With r2SCAN+rVV10, we obtain for Ga8SbAs7 in F-43m a shear modulus of 45.4 GPa and a Young's modulus of 112 GPa.
Calculations on Hf₃S₄ in Cmmm with derived from the RPA on formation and cohesion (on r2SCAN's orbitals) yield a heat of formation per weight by the RPA of 1.596 kJ/g.
Calculations on a (100) slab of Pd₅BaSi₂ in Immm with r2SCAN yield a work function of 3.75 eV.
With r2SCAN, we obtain for ZnMoN2 in P63mc a density of 7.45 g/cm³ and an energy above competing phases of 9 meV/atom.